First-principles data

At the PET-OMAD-S (machine-learned potential) level, YRh2Ga2 (P4/nmm) shows a compression modulus of 133 GPa. At the DFT (PBEsol) level, the neutral yttrium self-interstitial in AsSbSe2Y4 (P2/m) (32-atom supercell, elemental reference states) shows an energy of formation of 4.2 eV. At the HSE06 hybrid DFT level, the (10-10) surface of Sc2Fe3Si (P63/mmc) (8.5 Å film) shows a magnetic moment per atom of 1.0 μB per atom. According to HSE12, the (11-20) face of AlBaCu2 (R-3m) (slab thickness = 12.8 Å) has a calculated energy gap of 0.0 eV. At the DFT (PBEsol) level, HfPd4Pt2Sc (P-4m2) shows a DOS within ~0.4 eV of EF of 0.490 states/eV per atom and an E_mix (ref. ScHfPt6 and ScHfPd6, both P4/mmm) of -5.096 meV per atom. At the r2SCAN meta-GGA level, the (11-20) face of N4Ti2VZr (R-3m) (slab thickness = 4.5 Å) shows a DOS within ~0.2 eV of EF of 0.492 states/eV per atom. According to HISS, LaLuAl2O6 (P4/mmm) (remark: doubtful: it includes the strain energy of another functional's geometry) has an E_mix (ref. LaAlO3 and LuAlO3, both Pm-3m) of 8.510 meV per atom. At the MACE-MPA-0 (machine-learned potential) level, the (100) surface of BaCu2P2 (P4/nmm) (8.5 Å film) shows a γ_surf of 0.6 J/m². At the DFT (PBEsol) level, the (100) face of AlCu2InS2Se2 (C2) (slab thickness = 8.3 Å) shows a γ_surf of 0.9 J/m². At the DFT (PBEsol) level, GeNSc3 (P4/mbm) shows a compression modulus of 123 GPa. At the SevenNet-l3i5 (machine-learned potential) level, Mg4STe4Zn (P1) shows a formation enthalpy of -0.9 eV/atom. According to DFT-LDA, Sb substituting for Sn (site 2 of 4) in Pb2Sn4Se5Te (P3m1) (1 in 12) (remark: doubtful: it includes the strain energy of another functional's geometry) has an energy of substitution of 0.9 eV.